GGA-PBEsol gives PdAuAgCu [P4mm] an average volume per atom of 14.9 A^3/atom.

PET-MAD-S 1.6 (machine-learned potential) gives HfZrTi₂N₄ [Pmmm, no. 47] a Hill-averaged shear modulus G_H of 142.3 GPa, a Young's modulus (Voigt–Reuss–Hill average) of 356.1 GPa, a Poisson's ratio (Hill) of 0.251, a longitudinal sound velocity v_l (polycrystalline) of 7.292 km/s, an isotropic aggregate V_S of 4.203 km/s and a θ_D^el of 627.4 K.

r²SCAN predicts that D022 TaAl₃ (under biaxial strain of -0.5% in the (100) plane) has a lowest ω_opt(Γ) (< 0 if imaginary) of 167.1 cm⁻¹.

WC predicts that Mo₄InC₂As [P6̄m2, no. 187] has an average volume per atom of 13.8 A^3/atom.

GGA-PBEsol gives Si₄C₃Ge [I4̄2m, no. 121] a heat of formation of 0.10 eV/atom.

PET-OMAD-S (machine-learned potential) gives TaWTiRu [F4̄3m, no. 216] (in the TaWMoRu lattice) a lowest ω_opt(Γ) (< 0 if imaginary) of 142.9 cm⁻¹.

HISS predicts that NiAu₂Ag [Cm, no. 8] (remark: doubtful: the cells may be in different spin or electronic states, so their differences needn't come from the stated change) has an Au₃Ag–Ni₃Ag mixing energy (Pmm2 endmembers as reference) of 211.3 meV/atom.

LDA predicts that Sr₃Ga₂O₆ [I4/mmm, no. 139] has an incompressibility of 136 GPa.

PET-OMat-S (machine-learned potential) predicts that Cs₃AuC₄N₄ [R3c, no. 161] has an average volume per atom of 26.2 A^3/atom.

GGA-PBEsol predicts that InSnSb [P3m1] (on the lattice of AuSnSb) has a density of states N(E) averaged over approximately E_F ± 0.2 eV of 0.402 states/eV per atom.

PBEsol+DMFT predicts that Ba₂FeTaO₆ [Fm3̄m, no. 225] (remark: not the ground state) has a maximum long-time d-shell magnetic moment in the paramagnetic phase of 4.717 Bohr magnetons and a maximum instantaneous local moment of a d shell of 4.743 Bohr magnetons.

LDA predicts that Cs₂SnI₃Br [I4mm, no. 107] has an average volume per atom of 47.2 A^3/atom.

GGA-PBEsol predicts that NaLa2TaO6 [R3] has a calculated energy gap of 4.17 eV.

HSE06 predicts that IrRhPt₄Al₆ [I4/mmm, no. 139] has a heat of formation of -1.15 eV/atom.

MS-B86bl predicts that AuNi₃ [Pm3̄m, no. 221] has a net magnetic moment μ of 0.53 Bohr magnetons per atom. Experimentally, Ni0.75Au0.25 (alloy, Fm-3m) has a saturation moment per atom of 0.32 μB (quenched solid solution, from saturation magnetisation extrapolated to 0 K).

r2SCAN+SOC predicts that In₄LiI₅ [R3̄m, no. 166] has an average volume per atom of 39.3 A^3/atom.